Calculated properties

With PBEsol on r2SCAN geometries, we obtain for vacancy-mediated Ag diffusion in TaC in Fm-3m (on the Ta sublattice, in a pair with one Ta vacancy) (remark: not checked against measurements) an impurity–vacancy binding energy (positive if attractive) of -0.11 eV.

With r2SCAN+rVV10, we obtain for antipolar orthorhombic Pbca ZrO2 with a titanium cation fraction of 18.8% (fully relaxed Zr26Ti6O64 supercell, one special quasi-random structure) (remark: not checked against measurements) a smallest pseudocubic lattice constant of 4.967 Å, a pseudocubic lattice parameter b_pc, with a_pc ≤ b_pc ≤ c_pc of 5.034 Å and a longest pseudocubic axis of 5.205 Å.